AgNi4Ca (F-43m) by r²SCAN -> states at the Fermi level 0.73 per eV per atom
Pt2Y3La (Pmc21) by r²SCAN -> states at the Fermi level 0.86 per eV per atom
SrIrBN (P4/nmm) by r²SCAN -> states at the Fermi level 0.38 per eV per atom
Ir3Rh2Cr3 (Immm) by r²SCAN -> states at the Fermi level 0.71 per eV per atom
Rh5Ge2Si (Pbam) by r²SCAN -> states at the Fermi level 0.58 per eV per atom
Rh2Ga5 (C2/c) by r²SCAN -> states at the Fermi level 0.21 per eV per atom
Pt4NiLa7 (Cm) by r²SCAN -> states at the Fermi level 0.80 per eV per atom
Ta4FeS8 (P63/mmc) by r²SCAN -> states at the Fermi level 0.37 per eV per atom
C12H4CoS12 (P-1) by r2SCAN+rVV10 -> states at the Fermi level 0.071 per eV per atom
Pd4YGe (Pmma) by r²SCAN -> states at the Fermi level 0.29 per eV per atom
MoZr6Sb2 (P-62m) by r²SCAN -> states at the Fermi level 0.62 per eV per atom
Zr3RhN (Cmcm) by r²SCAN -> states at the Fermi level 0.52 per eV per atom
Ag3ZnIn2 (C2/c) by r²SCAN -> states at the Fermi level 0.27 per eV per atom
PtCoVTa (Pmmm) by r²SCAN -> states at the Fermi level 0.54 per eV per atom
Y3Bi2S (P-3m1) by r2SCAN+rVV10 -> states at the Fermi level 0.30 per eV per atom
ZnCu3Ge (R-3m) by r²SCAN -> states at the Fermi level 0.24 per eV per atom